Calculated properties

Formula	Space group	System	Functional	Electronic density of states near the Fermi level (within about 0.4 eV) [states/eV per atom]
triclinic Si7C3Ge4	P1	bismuth-for-silicon substitution (BiSi) (site 6 of 7), on 1 of 14 sublattice sites	r²SCAN+SOC	0.100
tetragonal Ga2CuSc2	P4/mbm	-	r²SCAN+SOC	0.591
rhombohedral Zr4Hf3N7	R3	sulfur-for-nitrogen substitution (SN) (site 2 of 3), on 1 of 14 sublattice sites	DFT-HSE06	0.292
6R-tantalum disulfide	-	niobium-for-tantalum substitution (NbTa) (site 2 of 2), on 1 of 8 sublattice sites	SCAN+rVV10	0.503